First-principles data

According to DD-PBE0 on HSE06 geometries, a Re dopant on a Ga site in wurtzite gallium nitride (charge +1, spin 1/2, about Cs symmetry, nucleus: Ga with 4 N at 1.93 to 1.98 Å, 3.25 Å from the atom with the most spin, mean of 2 alike) has a ⁶⁹Ga nuclear quadrupole coupling eQV_zz/h of 15.4 MHz and a spin-up minus spin-down electron count in the atom's Voronoi cell of 0.001 electrons. At the r²SCAN on HSE06 geometries level, a Fe dopant on a Ga site neighboring a Li dopant on a Ga site in monoclinic gallium oxide (charge -2, spin 5/2, on the Ga site with 6 O at a mean 2.00 Å and the Ga site with 6 O at a mean 2.00 Å, about C1 symmetry, nucleus: Ga with 4 O at 1.79 to 1.88 Å, 3.23 Å from the atom with the most spin) shows a ⁶⁹Ga nuclear quadrupole coupling eQV_zz/h of -22.0 MHz and a spin-up minus spin-down electron count in the atom's Voronoi cell of 0.014 electrons.